Simulation summary

r²SCAN gives Ti on Cd's site in zinc-blende CdS (space group F-43m) a nearest-neighbour Ti–S distance, charge state +1 of 2.39 Å, a Δr(Ti) from the lattice site, q = +1 of 0.03 Å, a nearest-neighbour Ti–S distance, charge state 0 of 2.46 Å and a Δr(Ti) from the lattice site, q = 0 of 0.05 Å.